First-principles data

compound & space group & case & method & remark & result \\
\hline
rhombohedral ScAgS$_2$ & R3m, rhombohedral & - & r2SCANh & - & average volume per atom 20.9 Å^3/atom \\
rhombohedral PdBa$_4$O$_6$ & R-3c, rhombohedral & - & AMSET without the carriers' screening of phonons (r2SCAN's bands fitted to HSE06's, with spin-orbit coupling) & - & polar optical phonon (POP) fraction of intrinsic hole scattering at 900 K 100 %; AMSET peak σS² along the most favorable axis divided by σS² along the least favorable axis at equal p-type doping and 900 K 3.2; p-type PF_max (AMSET, best axis, 900 K) 2.4 μW/(cm K²); electrical conductivity σ computed with AMSET for 10¹⁹ cm⁻³ hole doping at 900 K 1 S/cm; AMSET-calculated mobility at 900 K for a hole concentration of 10¹⁹ cm⁻³ 1 cm²/(V s) \\
tetragonal KAlF$_4$ (potassium aluminium tetrafluoride) & P4/mbm, tetragonal & - & r2SCAN & - & ε$_{elec}$ from r2SCAN 1.95 \\
monoclinic GeSiS$_3$ & C2/m, monoclinic & - & AMSET (on HSE06's bands) & - & electron mobility in the photodiode 75.7 cm²/(V s); hole mobility in the photodiode 18.7 cm²/(V s) \\
hexagonal SnTi$_2$N & P6$_3$/mmc, hexagonal & - & r2SCAN, with independent particles & - & film extinction coefficient at 365 nm 2.28; index of refraction of the film at 365 nm 2.79 \\
Zr9TiIn2 & Pmmm & - & r2SCAN & - & magnetic moment 0.00 μB/atom \\
nisbite (nickel diantimonide) & - & - & r2SCAN & - & magnetic moment 0.00 μB/atom \\
orthorhombic RhSbO$_4$ & Cmmm, orthorhombic & temperature: 300 & HSE06 & - & maximum directional lattice thermal conductivity κ$_{lat}$ at T = 300 K (BTE with HSE06 force constants) 83.27 W/mK; HSE06-BTE average κ$_{lat}$ at 300 K with no isotope scattering 57.72 W/mK; 4ph share of the total scattering rate of heat-carrying phonons at 300 K (HSE06 phonon BTE) 12.0 %; Λ$_{50}$ at 300 K (phonon BTE, HSE06) 98.5 nm; a-axis lattice thermal conductivity at 300 K (BTE, HSE06) 51.03 W/mK; κ$_{ph}$,b (300 K, HSE06 BTE) 37.47 W/mK \\
rhombohedral TaNaN$_2$ & R-3m, rhombohedral & - & HSE06 & - & computed band gap 2.29 eV \\
hexagonal HfGdB$_4$ (10-13) surface & P6/mmm, hexagonal & - & r2SCAN & - & surface energy per unit area 2.55 J/m^2 \\
triclinic In$_2$O$_5$P & P-1, triclinic & - & phonons at Γ and the response to a field (r2SCAN+rVV10) & - & static relative permittivity supplied to AMSET 11.8; effective polar phonon energy 50 meV \\
monoclinic MnCo$_4$S$_8$ & C2/m, monoclinic & - & Boltzmann equation in r2SCAN & - & coherence fraction κ$_C$/(κ$_P$ + κ$_C$) at 300 K from r2SCAN BTE calculations 2.47 %; mean ratio of phonon line width to phonon frequency at 300 K (DFT-BTE, r2SCAN) 0.80 % \\
Ag5Au4Zn2 & P2/m & (101) surface & r2SCAN & - & E$_{vac}$ − E$_F$ 4.60 eV \\
orthorhombic TaO$_5$As & Pnma, orthorhombic & - & r2SCAN+rVV10 & - & magnetic moment 0.00 μB/atom \\
hexagonal MoZnN$_2$ & P6$_3$/mmc, hexagonal & - & r2SCAN & - & ρ 8.05 g/cm³; E$_{hull}$ (compound itself excluded from the hull) 22 meV atom⁻¹; E$_{coh}$ per atom 4.59 eV atom⁻¹ \\
cubic Mn$_2$GeO$_4$ (manganese(II) orthogermanate) & Fd-3m, cubic & - & Boltzmann equation in r2SCAN+U & without scattering by spins & κ$_{lat}$ anisotropy ratio (max/min) at 300 K from BTE calculations using r2SCAN with a Hubbard U correction 1.00; lattice thermal conductivity along the least conductive direction at 300 K (BTE, r2SCAN+U) 11.39 W/mK; average lattice thermal conductivity at 300 K (r2SCAN+U) 11.39 W/mK \\